Calculated properties

According to LDA, Re2TaTi (space group No. 47) has a DOS near EF (about ±0.2 eV) of 0.502 states/eV per atom and a mean carrier speed at the Fermi energy of 6.262 10⁵ m/s.
According to AM05, TiZr3N4 (space group No. 221) has a DOS near EF (about ±0.2 eV) of 0.384 states/eV per atom.
According to r2SCAN, Zr3HfN4 (space group No. 12) (under uniaxial strain of +2.4% in the [010] direction, other dimensions fixed) has a DOS near EF (about ±0.2 eV) of 0.315 states/eV per atom, a strain-induced change in total energy of 9.427 meV atom⁻¹ and an axial stress under uniaxial loading (tensile positive) of 10.54 GPa.
According to LDA, MoMn (space group Cmmm) (-1% uniaxial strain along [100]) has a DOS near EF (about ±0.2 eV) of 1.099 states/eV per atom, a mean carrier speed at the Fermi energy of 4.025 10⁵ m/s, a spin polarisation in the vicinity of the Fermi level of 40.33 % and a largest local magnetic moment (spin contribution) of 1.345 μ_B.
According to PBEsol, AuLi2Ge (space group No. 216) has a DOS near EF (about ±0.2 eV) of 0.255 states/eV per atom and a mean carrier speed at the Fermi energy of 9.757 10⁵ m/s.
According to PBEsol, NiMnCoFe (space group No. 47) (lattice parameters set to FeCoPdNi values) has a DOS near EF (about ±0.2 eV) of 1.651 states/eV per atom, a spin polarisation in the vicinity of the Fermi level of -12.79 % and a largest local magnetic moment (spin contribution) of 2.809 μ_B.
At the PBEsol level, L10 GaTi (space group No. 123) (under uniaxial strain of +2.4% in the [001] direction, other dimensions fixed) shows a DOS near EF (about ±0.2 eV) of 0.723 states/eV per atom, a mean carrier speed at the Fermi energy of 4.137 10⁵ m/s, a strain-induced change in total energy of 4.972 meV atom⁻¹ and an axial stress under uniaxial loading (tensile positive) of 4.569 GPa.
According to PBE, RhFeSc (space group No. 74) ((001) in-plane biaxial strain of +3%, no out-of-plane cell relaxation) has a DOS near EF (about ±0.2 eV) of 0.830 states/eV per atom, a spin polarisation in the vicinity of the Fermi level of -5.77 %, a largest local magnetic moment (spin contribution) of 2.431 μ_B and a mean in-plane stress σ∥ (positive = tensile) of 7.701 GPa.